{"compound": "Cl6TeZn4", "space_group": "F-43m", "method": "r2SCAN+rVV10", "energy of formation [eV per atom]": -1.22}
{"compound": "BClHg3O3", "space_group": "R3m", "method": "r2SCAN+rVV10", "density [g/cm³]": 7.25, "energy above competing phases [meV/atom]": 111, "cohesive energy [eV/atom]": 3.37}
{"compound": "1H-AlCaSi", "method": "r2SCAN", "least plasma energy over polarisations [eV]": 3.56, "share of sunlight that a flat surface absorbs [%]": 55, "plasmonic quality −ε1/ε2 at 633 nm": 0.00, "reflectance at 633 nm [%]": 32, "transmittance of daylight through a film 10 nm thick [%]": 43, "contrast of the reflectance between polarisations at 633 nm [points]": 19}
{"compound": "corundum-type Mg4O9Ta2", "method": "r2SCAN, of the electrons alone, at long wavelengths", "refractive index": 1.895, "birefringence": 0.019}
{"compound": "Cl6CsHg2Sc", "space_group": "I-4m2", "method": "r2SCAN+rVV10", "energy of formation [eV per atom]": -1.60}
{"compound": "Ba2Cd2SbAs2", "space_group": "C2/m", "method": "r2SCAN+rVV10", "energy of formation [eV per atom]": -0.91}
{"compound": "Ta2MoS6", "space_group": "P-62m", "method": "r2SCAN with spin-orbit coupling", "mean spin splitting at the Fermi level in r2SCAN [meV]": 39}
{"compound": "I5LiZn", "space_group": "P2", "method": "r2SCAN", "density [g/cm³]": 3.83, "cohesive energy [eV/atom]": 1.97}
{"compound": "delafossite AgRhO2", "space_group": "R-3m", "system": "temperature: 300", "method": "Boltzmann equation in r2SCAN", "mean lattice thermal conductivity in r2SCAN at 300 K [W/(m K)]": 61.8}
{"compound": "LuSc3Sn3", "space_group": "R3c", "method": "r2SCAN, from the Fermi surface", "mean plasma frequency [eV]": 0.72}
{"compound": "B2F2O7P2", "space_group": "C2", "system": "gap: G0W0", "method": "the Bethe-Salpeter equation (on r2SCAN's bands)", "binding energy of the lowest singlet exciton by the Bethe-Salpeter equation [eV]": 1.260, "height of the first bright exciton above the lowest singlet [meV]": 336, "separation of the lowest singlet from the first that isn't dark [meV]": 0.000, "total oscillator strength of the first bright exciton [per nm³]": 0.19, "best-polarised oscillator strength of the first bright exciton [per nm³]": 0.6, "height of the lowest singlet exciton above the lowest triplet [meV]": 181.3}
{"compound": "La2NNi", "space_group": "Cmcm", "system": "element: Ni", "method": "r2SCAN", "mean screening shift of Ni 2p3/2 [eV]": -0.11}